Simulation summary

Calculations on Zn on Hf's site near the interface of amorphous HfO2 on amorphous InGaZn4O7 (4.7 Å into the amorphous HfO2 from interface 1, at a site bonded to 7 O) with r2SCAN (remark: one site in one model; its depth differs with its charge; the same calculation in HSE06 missed its lab check) yield a transition level above valence band of amorphous InGaZn4O7 (0/-2) of 0.72 eV.
With HSE06, we obtain for V_O–2H complex near the interface of a-Al2O3 on a-InGaZn4O7 (z = 5.2 Å into amorphous Al2O3, with z = 0 at interface 1) (remark: one site in one model; the passivant doesn't stay bonded at the defect; includes a wider rearrangement of the stack; an unsure charge correction; this method missed its lab check) a transition level above valence band of amorphous InGaZn4O7 (+4/+2) of 2.42 eV.